| Formula | Space group | System | measured | Functional | Calculated band gap [eV] |
|---|---|---|---|---|---|
| AcBLi2SSe3 | Cm, No. 8 | - | - | hybrid DFT (HSE06) | 2.31 |
| Al2BGaN4 | I-42m, No. 121 | -1% (001) biaxial strain | - | r2SCANh | 4.43 |
| RhTa | P2/m, No. 10 | - | RhTa (phase not stated): band gap 0 eV (a metal, no gap) | hybrid DFT (HSE06) | 0.00 |
| MgO4Sn3 | Amm2, No. 38 | - | - | DFT (LDA) | 0.77 |
| CuOSeY | P4/nmm, No. 129 | - | optical gap 2.58 eV (polycrystal, bulk sample) | DFT (LDA) | 1.44 |
| HfSi3C4 | P-4m2 | - | - | DFT-PBEsol | 0.54 |
| Ba2Ca7Cd2Sr | I4mm, No. 107 | - | - | HSEsol+SOC | 0.00 |
| nickel germanide | P4/nmm, No. 129 | -1.5% (110) biaxial strain | - | HISS | 0.00 |
| AgGeRhS4 | Imma, No. 74 | - | - | PBE0-1/3 | 2.65 |
| Ag2B2S2SeTe | C2, No. 5 | - | - | hybrid DFT (HSE06) | 1.94 |
| AlBi2O6Sc | R3, No. 146 | -0.75% (0001) biaxial strain | - | N12-SX | 4.32 |
| tetragonal hafnium oxide | - | -3.6% (001) biaxial strain | unstrained HfO2 (amorphous): band gap 5.7 eV (electron energy loss spectroscopy) | DFT-PBEsol | 4.46 |
| cobalt(III) bromide | C2/m, No. 12 | - | - | hybrid DFT (HSE06) | 2.48 |
| GeRu4Zn2Zr | P4/mmm, No. 123 | - | - | DFT (r2SCAN) | 0.00 |
| BiIn4PSb2 | Amm2, No. 38 | - | - | WC | 0.00 |
| BrFGe | Pmn2_1, No. 31 | - | - | hybrid DFT (HSE06) | 3.78 |